Compound & Case & Functional & eQV_zz/h at the ⁷⁵As nucleus [MHz] & Asymmetry parameter of the electric-field-gradient (EFG) tensor & N↑ − N↓ in the atom's Voronoi cell [electrons] & s-projected spin magnetization within the atom's PAW sphere [electrons] & Spin-up minus spin-down p occupation in the atom's PAW sphere [electrons] \\
\hline
zinc-blende gallium monoarsenide & complex of arsenic-site tellurium and an arsenic-on-gallium antisite, charge 0, spin 1/2, about C3v symmetry, nucleus: As with 4 Ga at 2.44 to 2.45 Å, 5.53 Å from the atom with the most spin, mean of 3 alike & HSE06 hybrid DFT & -13.3 & 0.26 & 0.013 & 0.002 & 0.005 \\